Calculations on RuO3(OH) adsorbed on Ru(10-11) with optB88-vdW//rev-vdW-DF2 (remark: the same calculation in rev-vdW-DF2 missed its lab check; a bond is so stretched that an adsorbate may be little more than its pieces) yield a formation energy (against Ru(s), H2O(g) and H2(g)) of -0.55 eV.

Calculations on Ti(CH3C(CH2)CH3)(CH3)Cl2 adsorbed on Al-terminated Al3Ti(110) with rev-vdW-DF2 (remark: this method missed its lab check) yield a formation energy (against Ti(s), CH4(g), HCl(g) and H2(g)) of -0.75 eV.

Calculations on BBB adsorbed on Ir(211) with optB88-vdW//rev-vdW-DF2 (remark: the same calculation in rev-vdW-DF2 missed its lab check) yield a formation energy (against BH3(g) and H2(g)) of -4.00 eV.

Calculations on fluorine substituting for oxygen in amorphous indium gallium zinc oxide (In:Ga:Zn = 5:1:6) (O site, d(O–Zn) = 1.90, 1.93 Å and d(O–In) = 2.09 Å in the pristine structure, EF = E_CBM, chemical potentials from ½F2 and ½O2) with DD-PBE0 (remark: a learned potential made the glass; not checked against measurements; one site in one model; the ion has left its site, so it's more like an interstitial near a neutral vacancy; includes a lasting rearrangement of the glass) yield a formation energy (charge -1) of 0.18 eV.

Calculations on substitutional N on the O site in amorphous Ga-Zn-O (Ga:Zn = 1:1) (parent site O, CN = 3: Ga 1.79 Å, Zn 1.90 Å, Zn 1.95 Å, Fermi level: CBM, references: ½N2, ½O2) with HISS (remark: a learned potential made the glass; not checked against measurements, and a related check on crystals missed; a single hole may be bound too weakly; one site in one model) yield a formation energy (charge 0) of 4.61 eV.

Calculations on Cl_i defect in amorphous In-Ga-Zn oxide, cation ratio In:Ga:Zn = 1:3:6 (site optimized at q = -1 to chloride, Cl bound to Ga, Zn and Zn neighbors at 2.49, 2.53 and 2.70 Å respectively, εF at the CBM, Cl chemical potential from ½Cl2) with HSE06 hybrid DFT (remark: a learned potential made the glass; not checked against measurements; one site in one model) yield a formation energy (charge -1) of -0.96 eV.

With rev-vdW-DF2, we obtain for Ta(CH3OH)(CH3O)(NH2) on N-terminated ε-TaN(10-11) (remark: this method missed its lab check) a formation energy (against Ta(s), CH4(g), H2O(g), NH3(g) and H2(g)) of -1.82 eV.

Calculations on SiCH3* on Co/Si-terminated CoSi(100) with RPBE//rev-vdW-DF2 (remark: the same calculation in rev-vdW-DF2 missed its lab check) yield a formation energy (against CH4(g), SiH4(g) and H2(g)) of 0.21 eV.

With optB88-vdW//rev-vdW-DF2, we obtain for Al(C2H5)2* on Al/Ir-terminated IrAl(110) (remark: the same calculation in rev-vdW-DF2 missed its lab check) a formation energy (against Al(s), CH4(g) and H2(g)) of 0.76 eV.

Calculations on CH3N(C)CH2CN(CH2)CH3* on Ni(111) with r2SCAN+rVV10//rev-vdW-DF2 (remark: the same calculation in rev-vdW-DF2 missed its lab check) yield a formation energy (against CH4(g), NH3(g) and H2(g)) of 7.26 eV.

Calculations on cyclo-C(CHCH3)CHCHCHCHCH_ads at the Mo(111) surface with rev-vdW-DF2 (remark: this method missed its lab check) yield a formation energy (against CH4(g) and H2(g)) of 5.49 eV.

With r2SCAN meta-GGA, we obtain for nitrogen substituting for oxygen in amorphous indium gallium zinc oxide (In:Ga:Zn = 1:1:2) (O site, d(O–Ga) = 1.84, 1.88 Å and d(O–Zn) = 1.97 Å in the pristine structure, EF = E_CBM, chemical potentials from ½N2 and ½O2) (remark: a learned potential made the glass; not checked against measurements, and a related check on crystals missed; one site in one model; includes a lasting rearrangement of the glass) a formation energy (charge +1) of 4.55 eV.

Calculations on substitutional N on the O site in amorphous Ga-Zn-O (Ga:Zn = 1:5) (O site originally coordinated by Ga (1.87 Å) and three Zn (2.02, 2.03, 2.12 Å), EF at the CBM, referenced to ½N2 and ½O2) with r2SCAN meta-GGA (remark: a learned potential made the glass; not checked against measurements, and a related check on crystals missed; one site in one model) yield a formation energy (charge +1) of 5.82 eV and a formation energy (charge -1) of 3.92 eV.

With HISS, we obtain for interstitial O in amorphous In-Ga-Zn oxide (In:Ga:Zn = 2:1:1) (at a site where it rests at charge 0 as a peroxide ion, with O bonded to Ga at 2.05 Å, In at 2.49 Å, In at 2.60 Å, and O bonded to In at 2.15 Å, In at 2.21 Å, Fermi level at the conduction band minimum, against ½O2) (remark: a learned potential made the glass; not checked against measurements, and a related check on crystals missed; one site in one model) a formation energy (charge -2) of -1.53 eV.

With r2SCAN meta-GGA, we obtain for an interstitial O2 molecule in amorphous InGaZnO4 (cooled at 3 K/ps) (at a site beside a void where it rests at charge 0 as a triplet O2 molecule, with O bonded to no metal, and O bonded to no metal, Fermi level at the conduction band minimum, against O2 gas) (remark: a learned potential made the glass; not checked against measurements, and a related check on crystals missed; without dispersion; one site in one model) a formation energy (charge 0) of 0.85 eV, a formation energy (charge -1) of 0.36 eV and a formation energy (charge -2) of 0.20 eV.

With r2SCAN+rVV10//rev-vdW-DF2, we obtain for SiClN(CH3)2 adsorbed on Si-terminated PtSi(011) (axes b < a < c) (remark: the same calculation in rev-vdW-DF2 missed its lab check) a formation energy (against CH4(g), NH3(g), SiH4(g), HCl(g) and H2(g)) of -0.83 eV.

Calculations on CH3C(CH3)CH3* on N/Ti-terminated TiN(100) with r2SCAN+rVV10//rev-vdW-DF2 (remark: the same calculation in rev-vdW-DF2 missed its lab check) yield a formation energy (against CH4(g) and H2(g)) of 2.39 eV.

Calculations on F on O's site in amorphous In-Ga-Zn oxide (In:Ga:Zn = 1:1:4) (at an O site originally bonded to Ga at 1.82 Å, Zn at 1.90 Å, Zn at 1.94 Å, Fermi level at the conduction band minimum, against ½F2 and ½O2) with DD-PBE0 (remark: a learned potential made the glass; not checked against measurements; one site in one model) yield a formation energy (charge +1) of -0.04 eV and a formation energy (charge -1) of -0.03 eV.

Calculations on CN adsorbed on Si-terminated ZrSi2(021) (axes c < a < b) with RPBE//rev-vdW-DF2 (remark: the same calculation in rev-vdW-DF2 missed its lab check) yield a formation energy (against CH4(g), NH3(g) and H2(g)) of 2.35 eV.

With RPBE//rev-vdW-DF2, we obtain for SiH2Cl* on Cu(111) (remark: the same calculation in rev-vdW-DF2 missed its lab check) a formation energy (against SiH4(g), HCl(g) and H2(g)) of -0.62 eV.

Calculations on CH3C(CH2)N adsorbed on the Si-terminated CoSi2(111) surface with r2SCAN+rVV10//rev-vdW-DF2 (remark: the same calculation in rev-vdW-DF2 missed its lab check) yield a formation energy (against CH4(g), NH3(g) and H2(g)) of 2.35 eV.

Calculations on O_i defect in amorphous In-Ga-Zn oxide, cation ratio In:Ga:Zn = 10:1:1 (site with a peroxide local minimum at q = 0, O–cation distances 2.09 Å (In) and 2.24 Å (In) at one end, 2.06 Å (Zn) and 2.14 Å (In) at the other, EF = E_VBM + Eg, w.r.t. ½O2) with DD-PBE0 (remark: a learned potential made the glass; not checked against measurements, and a related check on crystals missed; one site in one model) yield a formation energy (charge 0) of 0.81 eV and a formation energy (charge -2) of -1.32 eV.

With optB88-vdW//rev-vdW-DF2, we obtain for CH3CHCHC* on Rh(111) (remark: the same calculation in rev-vdW-DF2 missed its lab check) a formation energy (against CH4(g) and H2(g)) of 3.08 eV.

Calculations on CH3CNCH3* on Al/Ni-terminated NiAl(110) with rev-vdW-DF2 (remark: this method missed its lab check) yield a formation energy (against CH4(g), NH3(g) and H2(g)) of 2.65 eV.